Simulation summary

Within SG4, orthorhombic La$_2$AgCu in Amm2 is found to have a formation energy of -0.1 eV per atom.

Within GGA-PBEsol, cubic SrHfF$_6$ in Fm-3m is found to have an electron effective mass of 0.65 electron masses.

tetragonal MgZn$_3$O$_4$ in I4/mmm was studied in GGA-PBEsol, where its onset of strong absorption (10 per μm) equals 3.322 eV, its reflectance at 589 nm equals 15.76 %, its refractive index at 589 nm equals 2.316, its extinction coefficient at 589 nm equals 0.000, its refractive index at 193 nm equals 2.075 and its extinction coefficient at 193 nm equals 0.882.

Within GGA-PBEsol, La2AgSn3 in Cm is found to have a longitudinal speed of sound in a polycrystal of 3.791 km/s, a transverse speed of sound in a polycrystal of 2.066 km/s and an elastic Debye temperature of 230.3 K.

Within LDA, monoclinic NiGa$_2$S$_4$ in C2/m (-1.5% strain applied along the [010] axis) is found to have a magnetic moment of 0.0 μB per atom.

MoFe2InN in P4/mmm was studied in mBEEF, where its density of states within about 0.2 eV of the Fermi level equals 0.490 states/eV per atom, its spin polarisation near the Fermi level equals -81.86 % and its largest spin moment on one atom equals 2.323 μB.

hexagonal La$_2$CuAgGe$_2$ in P-6m2 was studied in MS-B86bl, where its theoretical band gap equals 0.0 eV.

CaYCuAg in F-43m was studied in MACE-MPA-0 (machine-learned potential), where its shear modulus (Hill average) equals 25.66 GPa, its Young's modulus (Hill average) equals 65.76 GPa, its elastic constant C11 equals 84.20 GPa, its elastic constant C12 equals 33.13 GPa, its elastic constant C44 equals 25.74 GPa and its Poisson's ratio (Hill average) equals 0.281.

tetragonal FeRu$_3$Al$_4$ in P4/mmm was studied in HSE (remark: without LO-TO splitting), where its highest zone-center phonon equals 392 cm⁻¹.

Within HISS, triclinic Ag$_2$VAsO$_6$ in P-1 is found to have a theoretical smallest direct gap of 3.562 eV.

Within r²SCAN+rVV10, hexagonal AgCu$_6$Ge in P-6m2 is found to have a density of states within about 0.2 eV of the Fermi level of 0.284 states/eV per atom.

BaPtInSn2 in Imm2 was studied in vdW-DF3-opt1, where its formation energy equals -0.7 eV per atom.

Within HSE, tetragonal Mg$_3$Cu$_2$Sn in P4/mmm is found to have a volume of 18 Å³ per atom.

Within HSE, triclinic Ca$_2$Br$_7$Cl in P1 (remark: doubtful: it includes the strain energy of another functional's geometry) is found to have an energy of mixing from CaCl4 and CaBr4 in the P-1 structure of 26.41 meV/atom.

rhombohedral In$_3$Al$_2$PAs$_4$ in R3m was studied in AM05, where its electron effective mass equals 0.04 electron masses.

Cu2InSb2 in P-3m1 was studied in GGA-PBEsol (remark: without LO-TO splitting), where its highest zone-center phonon equals 200 cm⁻¹.

Within MACE-MPA-0 (machine-learned potential), tetragonal Fe$_5$SiAs in P4/mmm (remark: doubtful: it relaxed to a cell whose proportions differ from the given one's by over 8%) is found to have a lowest optical phonon at the zone centre (negative if imaginary) of 95.33 cm⁻¹.

rhombohedral AlN in R3m (-0.8% strain applied along the [0001] axis) was studied in r²SCAN, where its lowest optical phonon at the zone centre (negative if imaginary) equals 146.0 cm⁻¹, its mean lattice thermal conductivity at 300 K equals 232.5 W/(m K), its lattice thermal conductivity across the c axis at 300 K equals 256.7 W/(m K) and its mean lattice thermal conductivity at 300 K with a single isotope of each element equals 232.8 W/(m K). Measurements on unstrained AlN (hexagonal, P63mc) find a thermal conductivity of 285 W/(m K). Measurements on unstrained AlN (phase not stated) find a thermal conductivity of 254 W/(m K) (ceramic, 293 K, sintered with Y2O3 24 h at 1900 C, no grain boundary phase left, 0.04 wt% O, laser flash).

cubic AgAu$_4$Sn in F-43m was studied in TM, where its density of states within about 0.2 eV of the Fermi level equals 0.532 states/eV per atom.

Within MS0, tetragonal MoWSe$_6$ in P4/n is found to have a volume of 31 Å³ per atom.

orthorhombic SiC in Cmmm (ε$_{biax}$ = +1.6% in the (001) plane) was studied in PET-OMat-S+D3(BJ) (machine-learned potential), where its energy relative to the unstrained cell equals 6.434 meV/atom and its mean in-plane stress, positive in tension equals 4.303 GPa.

Within r²SCAN, tetragonal In$_2$Al$_5$As$_7$ in I-4m2 is found to have a volume of 24 Å³ per atom.

Within r²SCAN, hexagonal Nb$_4$AuGaC$_2$ in P-6m2 is found to have a resistivity from phonons at 300 K (in the basal plane) of 21.08 μΩ cm, a resistivity from phonons at 300 K (along c) of 138.1 μΩ cm, an electron-phonon coupling constant λ of 0.363 and an electrons' mean free path at 300 K of 6.348 nm.

orthorhombic Zr$_2$CN in Pmma was studied in r²SCAN+SOC, where its formation energy equals -1.4 eV per atom.